First-principles data

formula & space group & system & functional & remark & result \\
\hline
TeSe3O & P1 & +3% uniaxial strain along [010] & hybrid DFT (HSE06) & - & calculated smallest direct gap 1.980 eV \\
In2GaAlO6 & Cm & -0.5% biaxial strain in the (010) plane & DFT (r2SCAN) & - & length of lattice vector a 12.25 Å; b-axis lattice constant 3.206 Å; unit cell dimension c 5.918 Å; ρ_calc 6.074 g/cm3; mean distance to the closest neighbouring atom 1.908 Å; d_min(O–first shell) 1.764 Å \\
Ga2ScAl3N4P2 & Cm & -1% biaxial strain in the (001) plane & hybrid DFT (HSE06) & - & mean atomic volume 14.1 Å3/atom \\
MnAgIn2Te4 & I-42m & - & DFT (r2SCAN) & - & elastic tensor component C44 14.78 GPa; largest on-site spin moment 4.376 μB \\
In3GaS4Te2 & Cm & - & DFT (r2SCAN) & - & mean atomic volume 29.7 Å3/atom \\
Zr2MoSb & P4/mmm & - & DFT-PBEsol & - & electronic density of states near the Fermi level (within about 0.2 eV) 0.674 states/eV per atom; ⟨vF⟩ 4.258 10⁵ m/s \\
In2CoNiSn2 & R3m & +0.8% biaxial strain in the (11-20) plane & DFT (r2SCAN) & - & relative change in the (11-20) interplanar spacing -0.722 % \\
PbHg2SeTe2 & I4/mmm & - & DFT-PBEsol & without LO-TO splitting & highest phonon wavenumber at q = 0 (without LO–TO splitting) 112 cm-1 \\